Calculations on rhombohedral KLi3Nb4O12 (R3) with DFT-LDA (remark: doubtful: it includes the strain energy of another functional's geometry) yield an energy of mixing from LiNbO3 and KNbO3 in the R3c structure of 49.27 meV/atom.